First-principles data

At the DFT-PBEsol level, SnZrHf2O8 in I-42m shows an electron band mass of 0.86 m₀.
According to PBE+D3, Sb3As5O12 in P1 has an electron band mass of 1.01 m₀.
At the DFT-PBEsol level, Ba2CaPbTi4O12 in I4mm (remark: doubtful) shows an electron band mass of 0.63 m₀.
At the DFT-PBEsol level, Ga4AlInAs6 in P3m1 (remark: doubtful: the gap is so narrow that the bands may be inverted) shows an electron band mass of 0.03 m₀.
According to PBE+D3(BJ), Sb7AsS12 in Pm has an electron band mass of 0.44 m₀.
According to DFT-r2SCAN, Ga2GeSiO7 in Cm has an electron band mass of 0.35 m₀.
According to PBE+D3(BJ), La8O4SeS7 in P1 (remark: doubtful) has an electron band mass of 1.54 m₀.
At the DFT (LDA) level, GaLiAsI in R3m shows an electron band mass of 0.06 m₀.
At the DFT-PBE level, yttrium orthoaluminate (YAlO3) in P3m1 shows an electron band mass of 0.39 m₀.
According to DFT-PBE, AlNaAsI in Fmmm has an electron band mass of 0.16 m₀.
At the rVV10 level, AlSc2GaIn2N6 in Cm shows an electron band mass of 0.20 m₀.
At the PBEsol+D3(BJ) level, a nanosheet of Sn2S3Se in Cm (1 ML) (remark: doubtful) shows an electron band mass of 0.35 m₀.